Calculated properties

1. Ag3TaSSe3 in R3m, -1.5% biaxial strain in the (0001) plane: DFT (r2SCAN) perpendicular strain ε_⊥ along the (0001) normal 1.651 %
2. ordered Ga0.8Al0.2N in I-4: DFT (LDA) ΔE_f -1.00 eV per atom
3. Ir2ZnGa in P4/mmm, on the lattice of Ir2ZnAl: DFT-PBEsol ρ_ph(300 K) in the ab plane 2.898 uOhm cm, phonon-limited electrical resistivity ρ_c at room temperature 3.099 uOhm cm, electron-phonon coupling constant λ 0.118, mean free path of electrons at room temperature 38.41 nm
4. MoP2 in Cmc21, -1% uniaxial strain along [100]: DFT-PBEsol (remark: without LO-TO splitting) highest optical phonon frequency at Γ 529 cm-1
5. MgCdZn2Te4 in I-42m: PET-OMAD-S (machine-learned potential) Hill shear modulus 17.21 GPa, Hill-averaged Young's modulus 45.41 GPa, single-crystal elastic constant C11 55.86 GPa, single-crystal elastic constant C12 33.46 GPa, single-crystal elastic constant C13 35.15 GPa, single-crystal elastic constant C33 58.44 GPa
6. Co8SiGe in P4/m: PET-OMat-S (machine-learned potential) cell volume per atom 10.9 Å^3/atom
7. Na2MgHgF6 in R3, -1% uniaxial strain along [1-100]: DFT (r2SCAN) unit-cell parameter a 5.581 Å, unit cell dimension c 14.59 Å, ρ_calc 4.838 g cm⁻³, mean NN distance 2.069 Å, distance from sodium to the closest atom in its first coordination shell 2.212 Å, maximum distance from Na to its first-shell neighbors 2.380 Å
8. TiNH in F-43m: DFT-PBEsol lowest optical phonon frequency at Γ (imaginary shown as negative) -186.5 cm-1
9. NiAlGe in F-43m: SevenNet-l3i5 (machine-learned potential) lowest optical phonon frequency at Γ (imaginary shown as negative) 195.3 cm-1
10. Pb5SnS5Te in P3m1, -3% biaxial strain in the (11-20) plane: r2SCAN+rVV10 electronic DOS in a window of about ±0.4 eV centered on the Fermi energy 0.056 states/eV per atom
11. Cu2InGaTe4 in I-42m: DFT (r2SCAN) ρ_calc 5.928 g cm⁻³, mean NN distance 2.618 Å, unit-cell parameter a 6.141 Å, unit cell dimension c 12.21 Å, ⟨d_NN⟩ (Te site, 4-fold coordination) 2.658 Å
12. HfTiSi in P4/nmm: DFT-PBEsol single-crystal elastic constant C33 314.3 GPa, single-crystal elastic constant C44 94.94 GPa, isotropic Poisson ratio (VRH) 0.293